Simulation summary

HSE06 on r²SCAN geometries predicts that an extra Sn atom in amorphous In2O3 (charge +4, mean over cells) (remark: not checked against measurements; a learned potential made the glass; a lower path may be missing) has an overall barrier to travel 10 Å from the most stable position of 3.47 eV.
r²SCAN+rVV10 on r²SCAN geometries predicts that an extra Pd atom in hydrogenated amorphous silicon nitride (SiN:H) with 20% H (charge 0, mean over cells) (remark: not checked against measurements; the glass is a bond-switching model; the guest binds to a flaw of the glass in some cells) has an overall barrier to travel 10 Å from the most stable position of 1.47 eV.
PBEsol on r²SCAN geometries gives an Ti atom dissolved interstitially in amorphous Al₃O₃N (charge +3, mean over cells) (remark: not checked against measurements; a learned potential made the glass; a lower path may be missing; the glass settles at the lowest site, which raises the barrier) an overall barrier to travel 10 Å from the most stable position of 3.20 eV.
HSE06 on r²SCAN geometries gives an extra K atom in amorphous Y2Si2O7 (charge +1, mean over cells) (remark: not checked against measurements; a learned potential made the glass; a lower path may be missing) an overall barrier to travel 10 Å from the most stable position of 3.58 eV.